Computed values

According to r²SCAN+D3(BJ), a nanosheet of tetragonal ytterbium oxybromide [#129] (2L) has a work function Φ of 7.11 eV.
At the LDA level, a (110) film of CuGaTe2 (about 8 Å thick, with Se for the outermost Te) shows a valence band maximum below the vacuum level of 5.02 eV.
According to r2SCAN, Ga_{Cd} in orthorhombic Cd2HgSeTe2 [#36] (8.33% Ga-doped) has a lattice parameter a of 13.64 Å, a unit-cell parameter b of 7.885 Å, a lattice parameter c of 7.398 Å, an average distance from the dopant site to its 4 nearest neighbors of 2.664 Å and a volumetric strain based on volume per atom of -0.104 %.
At the HSE06 level, rhombohedral CsClF6 [#148] shows a cell volume per atom of 18.2 Å^3/atom.
At the r2SCAN level, the (001) facet of tetragonal hafnium titanium nitride (Hf4TiN4) [#87] (6.8-Å-thick slab) shows a work function Φ of 2.87 eV.
At the PBEsol level, Bi_{Ni} in B2 NiMn [#221] (25% Bi-doped) (remark: doubtful) shows a lattice parameter a of 2.992 Å, an average distance from the dopant site to its 8 nearest neighbors of 2.645 Å and a volumetric strain based on volume per atom of 13.46 %.
At the r²SCAN+SOC level, the (100) facet of tetragonal Ag-Ga compound Ag8Ga [#139] (8.5-Å-thick slab) shows a calculated band gap of 0.00 eV.
At the PET-OMat-S (machine-learned potential) level, orthorhombic La3PSe2 [#71] shows an arithmetic mean of the Voigt and Reuss shear moduli of 34.31 GPa, a Young's modulus (Voigt–Reuss–Hill average) of 87.93 GPa, a Hill-averaged Poisson ratio of 0.281, a longitudinal sound velocity vl (polycrystalline) of 4.352 km s⁻¹, a transverse acoustic velocity vT in polycrystalline form of 2.401 km s⁻¹ and a θD^el of 261.8 K.